{"compound": "BiInSe2", "space_group": "R-3m", "method": "r2SCAN+rVV10", "bulk elastic modulus [GPa]": 41}
{"compound": "Re2AlB2", "space_group": "Cmmm", "method": "r2SCAN+rVV10", "bulk elastic modulus [GPa]": 310}